First-principles data

At the BLYP level, RuPtCu2Al2 in Fmm2 (remark: doubtful: it includes the strain energy of another functional's geometry) shows a formation energy from the elements of -0.1 eV atom⁻¹.
At the PET-MAD-S 1.6 (machine-learned potential) level, ZrHfS3 in #12 (+2.4% strain along [100], no Poisson relaxation) shows a strain energy of 5.429 meV atom⁻¹ and a uniaxial stress (+ tensile, − compressive) of 3.530 GPa.
According to DFT (LDA), C26H8Br2F14N2O4 in #2 (under 0.5 GPa pressure) has a calculated energy gap of 1.8 eV.
According to DFT-r2SCAN, Cu3Nb in #221 has a calculated energy gap of 0.0 eV.
According to DFT-r2SCAN, K2TaNbO6 in Imm2 has an atomic volume of 13 A^3/atom.
At the rVV10 level, HgSnSeTe in P4/mmm shows a DOS within ~0.2 eV of EF of 0.421 states/eV per atom, an average Fermi velocity of 5.942 10⁵ m/s and an energy relative to the Amm2 phase of -94.04 meV atom⁻¹.
In experiments on unstrained Al2Te3 (phase not stated), the band gap is 2.4 eV. According to DFT-HSE06, Al2Te3 in #109 (+2.4% uniaxial deformation along [110]) has a calculated energy gap of 2.4 eV.
At the HSE06+D3(BJ) level, C5As4 in #161 shows an atomic volume of 21 A^3/atom.
According to DFT-HSE06, PAuF6 in #225 has a calculated energy gap of 3.3 eV.
According to DFT-PBEsol, Y3TaO7 in Cmcm (-2% biaxial strain in the (010) plane) has a directionally averaged hole effective mass (harmonic mean) of 1.768 m_e, a strain energy of 11.44 meV atom⁻¹ and an average in-plane normal stress (+ tensile, − compressive) of -6.967 GPa.
At the EAM (force field) level, Pd2PtNi9 in P4/mmm shows a GH of 66.13 GPa, a Young's modulus E in the Hill approximation of 176.6 GPa, an elastic stiffness coefficient c11 of 229.5 GPa, an elastic stiffness coefficient c12 of 154.9 GPa, an elastic stiffness coefficient c13 of 153.2 GPa and an elastic stiffness coefficient c33 of 225.8 GPa.
According to DFT-r2SCAN, Zr5NbN5 in #12 has an atomic volume of 13 A^3/atom.
At the DFT (LDA) level, Ga5Mn2Ti in #139 shows a calculated energy gap of 0.0 eV.
According to MACE-MPA-0 (machine-learned potential), HfTi2PdNi3Sb4 in Pm has a GH of 35.16 GPa, a Young's modulus E in the Hill approximation of 93.81 GPa, a polycrystalline Poisson's ratio ν (Hill average) of 0.334, a longitudinal sound velocity vl (polycrystalline) of 4.089 km s⁻¹, a S-wave velocity of the polycrystalline material of 2.041 km s⁻¹ and an elastic Debye temperature θD of 257.0 K.
At the DFT-r2SCAN level, Ga2BaB2Se7 in #155 shows an effective mass of electrons of 0.61 m_e.
At the DFT-PBEsol level, Ti8NiHg3 in P4/mmm (on the lattice of Ti8NiZn3) shows a calculated energy gap of 0.0 eV.